## LiBeAs (P6<sub>3</sub>mc), (11-20) surface, 7.7 Å thick layer
PBEsol+D3(BJ) results
E<sub>vac</sub> − E<sub>VBM</sub>: 3.8 eV

## Al<sub>2</sub>GeTe (I-42d), (1 1 0) surface, 14.8 Å thick layer
r2SCAN meta-GGA results
E<sub>vac</sub> − E<sub>VBM</sub>: 5.0 eV

## In<sub>2</sub>ZrTe<sub>3</sub> (C2/m), (0 1 0) surface, 12.8 Å thick layer
HSEsol results
E<sub>vac</sub> − E<sub>VBM</sub>: 4.7 eV

## Ba2PbF6 (Immm), (100) surface, 4.3 Å film
DFT (PBEsol) results
E<sub>vac</sub> − E<sub>VBM</sub>: 6.1 eV